Formula  Space group  Case  Method  Remark  Result
vacancy-ordered double perovskite Rb2SnBr6  Fm-3m  -  GW (G0W0 from PBEsol)  -  calculated band-gap energy 2.99 eV
MgCd2Cl6  -  neutral Cl vacancy (next to 3 Cd) in a sheet, 27-atom cell  HSEsol  doubtful  ionisation energy 5.85 eV